formula; symmetry; case; method; result
SrAlGaB2O7; R3; -3% biaxial strain in the (0001) plane; DFT-r2SCAN; "energy relative to the unstrained cell 14.46 meV/atom; mean in-plane stress, positive in tension -5.429 GPa"
CaScLi2Ga2; P-3m1; +4.5% biaxial strain in the (0001) plane, other dimensions held; PET-OMat-S (machine-learned potential); "energy relative to the unstrained cell 26.66 meV/atom; mean in-plane stress, positive in tension 4.106 GPa"
Pb4STe3; C2/m; +1.5% uniaxial strain parallel to [010]; MACE-MPA-0 (machine-learned potential); "energy relative to the unstrained cell 0.993 meV/atom; uniaxial stress, positive in tension 0.642 GPa"
cubic SrF2; Fm-3m; +3% shear strain between [001] and [110]; PET-MAD-S 1.6 (machine-learned potential); "energy relative to the unstrained cell 1.570 meV/atom; shear stress 1.042 GPa"
wurtzite MgTe; P63mc; +1.5% biaxial strain in the (0001) plane, other dimensions held; DFT-PBEsol; "energy relative to the unstrained cell 3.728 meV/atom; mean in-plane stress, positive in tension 1.178 GPa"
HfThCl8; I-4m2; (110) in-plane biaxial strain of +1.5%; DFT-r2SCAN; "energy relative to the unstrained cell 1.887 meV/atom; mean in-plane stress, positive in tension 0.776 GPa"
GeSi5N8; F-43m; -0.8% uniaxial strain parallel to [111]; DFT-r2SCAN; "energy relative to the unstrained cell 1.270 meV/atom; uniaxial stress, positive in tension -6.006 GPa"
2H-WS2; P6_3/mmc; biaxially strained by +1.5% in the (0001) plane, cell otherwise fixed; vdW-DF3-opt2; "energy relative to the unstrained cell 6.645 meV/atom; mean in-plane stress, positive in tension 4.226 GPa"
zinc-blende AlP; -; +2.4% uniaxial strain parallel to [111]; GFN1-xTB (tight binding); "energy relative to the unstrained cell 4.463 meV/atom; uniaxial stress, positive in tension 2.765 GPa"
zinc-blende BP; -; -1% uniaxial strain parallel to [110]; WC; "energy relative to the unstrained cell 1.576 meV/atom; uniaxial stress, positive in tension -3.939 GPa"
GaAl3N4; P-4m2; (001) in-plane biaxial strain of -1.2%; DFT-PBEsol; "energy relative to the unstrained cell 2.691 meV/atom; mean in-plane stress, positive in tension -3.347 GPa"
MgZn2In2Se6; P1; -1% biaxial strain in the (100) plane; DFT-r2SCAN; "energy relative to the unstrained cell 1.189 meV/atom; mean in-plane stress, positive in tension -0.722 GPa"
CsRbSn2O3; R-3m; (10-10) in-plane biaxial strain of -2.4%; DFT-PBEsol; "energy relative to the unstrained cell 5.083 meV/atom; mean in-plane stress, positive in tension -1.446 GPa"
Cd2Zn3Te5; I-4m2; shear strain of +3.6% between the [100] and [001] directions; AM05; "energy relative to the unstrained cell 3.028 meV/atom; shear stress 0.835 GPa"
RbK2LaBr6; R3; biaxially strained by +1% in the (0001) plane, cell otherwise fixed; MACE-MPA-0+D3(BJ) (machine-learned potential); "energy relative to the unstrained cell 0.804 meV/atom; mean in-plane stress, positive in tension 0.309 GPa"
TiNbAu; P4/nmm; +2.4% strain along [100], no Poisson relaxation; MACE-MPA-0 (machine-learned potential); "energy relative to the unstrained cell 6.230 meV/atom; uniaxial stress, positive in tension 4.666 GPa"
In2Al2NP3; Amm2; -3% biaxial strain in the (001) plane; GFN1-xTB (tight binding); "energy relative to the unstrained cell 10.08 meV/atom; mean in-plane stress, positive in tension -2.548 GPa"
LaPbO2Br; I4mm; (001) in-plane biaxial strain of -1%; DFT-r2SCAN; "energy relative to the unstrained cell 1.744 meV/atom; mean in-plane stress, positive in tension -1.258 GPa"
MgCdPd3Si; R3m; +1.6% strain along [1-100], no Poisson relaxation; MACE-MPA-0 (machine-learned potential); "energy relative to the unstrained cell 2.237 meV/atom; uniaxial stress, positive in tension 2.667 GPa"
HfPt2Ga; P6_3/mmc; (11-20) in-plane biaxial strain of +0.75%; PET-OMAD-S (machine-learned potential); "energy relative to the unstrained cell 1.477 meV/atom; mean in-plane stress, positive in tension 1.887 GPa"
NaLuO2; P6_3/mmc; +1% uniaxial strain parallel to [1-100]; PET-OMAD-S (machine-learned potential); "energy relative to the unstrained cell 1.168 meV/atom; uniaxial stress, positive in tension 2.720 GPa"
MgHg3S2Te2; R3m; -2% biaxial strain in the (0001) plane; MACE-MPA-0 (machine-learned potential); "energy relative to the unstrained cell 6.332 meV/atom; mean in-plane stress, positive in tension -1.621 GPa"
AlNbO4; Cmmm; +1.5% uniaxial strain parallel to [100]; DFT (LDA); "energy relative to the unstrained cell 3.946 meV/atom; uniaxial stress, positive in tension 8.740 GPa"
Ge3SeTe2; P3m1; (0001) in-plane biaxial strain of +1.2%; PET-OMat-S (machine-learned potential); "energy relative to the unstrained cell 1.528 meV/atom; mean in-plane stress, positive in tension 0.795 GPa"